Computed values

InAl2As3 in Cc, (010) surface, ending in InAlAs2 over As, from the bulk band edges; r2SCAN+rVV10; electron affinity: 3.7 eV
MgFeSi2O6 in No. 15, (110) surface, outermost layer O, subsurface Fe, from the bulk band edges; HSE06; electron affinity: 2.6 eV
scheelite hafnium germanate, (110) surface, outermost layer O, subsurface O and HfGe, from the bulk band edges; HSE06; electron affinity: 2.5 eV
potassium permanganate (KMnO4) in No. 62, (100) surface, outermost layer O, subsurface Mn, 2 O and KO, from the bulk band edges; r2SCAN; electron affinity: 6.4 eV
HoWB4 in No. 55, (211) surface, outermost layer HoWB4, subsurface HoWB4, from the bulk band edges; r2SCAN (remark: 4f levels left out); electron affinity: 4.1 eV
defect chalcopyrite zinc gallium telluride, (100) surface, outermost layer 2 Te, subsurface ZnGa2, from the bulk band edges; r2SCAN+rVV10; electron affinity: 4.4 eV
Mg2Si5N8 in No. 9, (001) surface, outermost layer Si, subsurface N, from the bulk band edges; r2SCAN; electron affinity: 2.0 eV
BaZnP2O7 in P-1, (010) surface, ending in ZnO2 over O, from the bulk band edges; r2SCAN; electron affinity: 2.0 eV